DFT results

Q: What does r²SCAN+rVV10 give for triclinic C$_{16}$H$_{8}$O$_{3}$ (P$\bar{1}$, triclinic)?
A: The electron effective mass at 4° from [1$\bar{1}$0] is 1.6 m_0, the electron effective mass at 12° from [11$\bar{1}$] is 17 m_0 and the electron effective mass at 14° from [111] is 41 m_0.

Task: estimate the r²SCAN+rVV10 result for triclinic CuP$_{10}$ (P$\bar{1}$, triclinic).
Answer: calculated hydrostatic deformation potential of the lowest direct gap (dE/d ln V) 1.88 eV and bulk modulus 20.2 GPa